DFT results

Crystal & System & Theory & Remark & Energy change on ligand uptake [eV] \\
\hline
α-AlF3 (01-12) surface with one additional AlF3 unit on it & reaction Al* + PEt3(g) → Al(PEt3)* at the added Al atom (originally bonded to 5 F), 1.92 nm² cell & r²SCAN+rVV10 & not checked against measurements; a state may be metastable & -1.19 \\